glassy InGaZnO<sub>4</sub>, Zn atom (bonded to 4 O; 3.17 Å from the defect) at an O vacancy (charge +2; the missing O was bonded to 2 In and 2 Zn; nearest metals Zn at 2.0 Å, In at 2.2 Å, In at 2.5 Å, Zn at 2.6 Å and Ga at 3.1 Å) / DFT (r2SCAN) (remark: not checked against measurements; a learned potential made the glass; includes a lasting rearrangement of the glass; without the cell's charged background, about 0.2 eV higher per unit of positive charge; with the core hole its sign may differ) / initial-state Zn 1s binding energy relative to the average for zinc in the defect-free film 0.50 eV / Zn 1s BE shift (initial state only, same atom, defective minus pristine) 0.15 eV